intermetallic Sc2Cu2Sn (Cmmm) by GGA-PBEsol -> volume 17.7 A^3/atom
intermetallic MgAuAg3(1 1 0) surface (Cmcm), 7.9-Å-thick slab by r2SCAN+SOC (remark: doubtful: the k-mesh, or the interpolation on it, may be too coarse) -> vacuum work function 4.04 eV
Nb3Ti5C8 (R3m) by HSE -> formation enthalpy -0.91 eV atom⁻¹
Au2Ga2Sb (gold gallium antimonide) (P6_3/mmc), (0001) surface plane, 6.4-Å-thick slab by HISS+SOC (remark: doubtful: it includes the strain energy of another functional's geometry) -> E_surf 0.72 J m-2
MgRu6As4 (magnesium ruthenium arsenide) (P-6m2), neutral Mg on the As site (Mg_As) (6-fold site), 33-atom host supercell, chemical potentials taken from the elemental phases by GGA-PBEsol -> formation energy E_f 2.76 eV
Au2BaSe4Si(0 0 1) surface (I222), 8.2-Å-thick slab by HSE -> mean nearest-neighbor separation 2.460 angstrom, extent of the slab's atomic coordinates along the surface normal 7.365 angstrom, minimum nearest-neighbour distance 2.285 angstrom
Pd2NiAu (P4/mmm), (110) surface, 7.9 Å film by HSE12 -> maximum local spin moment 1.651 μB
KGaSe2 (potassium gallium selenide) (C2/c), (0 0 1) surface plane, 10.7-Å-thick slab by r2SCAN+rVV10 -> ionization potential (IP) 5.60 eV